First-principles data

At the DFT (PBE) level, neutral antisite Si on the Ti sublattice (site 2 of 2) in orthorhombic Ti2SiGe (No. 47) (supercell size: 32 atoms, reference: pure elements) shows an energy of formation of 1.58 eV.